First-principles data

At the r2SCAN+rVV10 level, orthorhombic Al3PtNi2 in Cmmm (lattice parameters set to Ni2CuAl3 values) shows a density of states within about 0.2 eV of the Fermi level of 0.344 states/eV per atom.

At the r2SCAN level, monoclinic ordered Zr0.75Hf0.25Si in Pm shows a formation energy of -0.95 eV/atom.

According to HSE06, tetragonal ZnPdLa2As2O2 in P-4m2 has a volume of 18.8 Å³/atom.

At the mBEEF level, orthorhombic IrBaO2 in Cmcm shows a density of states within about 0.2 eV of the Fermi level of 0.411 states/eV per atom.

At the r2SCAN+SOC level, trigonal ThNa2P2 in P-3m1 shows a formation energy of -1.05 eV/atom.

According to SOGGA, trigonal HgNaRbF6 in P312 has a formation energy of -1.71 eV/atom.

At the PBEsol level, monoclinic Rb4HFBr2 in P2/m (remark: without LO-TO splitting) shows a highest zone-center phonon of 542 cm-1.

At the MS0 level, CaCuSi3 in I4mm shows a computed band gap of 0.00 eV.